Formula & Space group & System & Theory & Remark & Result & measured \\
\hline
Al3Ga3N3P2As & P1, no. 1 & 2:2 superlattice & r2SCAN & - & average Ga nearest-neighbor distance 2.005 Å & - \\
NiPtO4 & P-3m1 & 4 + 4 superlattice & HISS+SOC & - & calculated band gap 1.73 eV & - \\
rutile germanium dioxide & - & - & PBEsol & - & optical absorption threshold at 10 per micron 4.205 eV; R at 589 nm 14.50 %; refractive index at a wavelength of 589 nm 2.230; optical constant k at λ = 589 nm 0.010; refractive index at a wavelength of 193 nm 2.329; optical constant k at λ = 193 nm 0.517 & refractive index = 2.05 (tetragonal, rutile) \\
Nb2B3 & Cmcm & - & optPBE-vdW & doubtful: it includes the strain energy of another functional's geometry & E_form -0.74 eV per atom & - \\
TbYCuInC & Pmmm, no. 47 & 1:1 superlattice & SevenNet-0 (machine-learned potential) & - & modulus of rigidity (Hill average) 29.37 GPa; Hill-averaged Young's modulus 78.89 GPa; highest Γ-point phonon frequency of the simulation cell 754.2 cm⁻¹; VRH Poisson's ratio 0.343; vL (polycrystal) 4.156 km/s; vt (polycrystal) 2.030 km/s & - \\
HfAuIn & F-43m, no. 216 & - & HSE12 & - & directional harmonic mean hole mass ⟨1/mh*⟩⁻¹ 0.486 m₀ & - \\
AgAuF4 (silver tetrafluoroaurate) & Pmmn, no. 59 & 2:2 superlattice & rev-vdW-DF2 & - & calculated band gap 0.00 eV & - \\
TaNbPt2Se6Te2 & P3m1, no. 156 & 1:1 superlattice & rVV10 & - & density of states within about 0.4 eV of the Fermi energy 0.400 states/eV per atom & - \\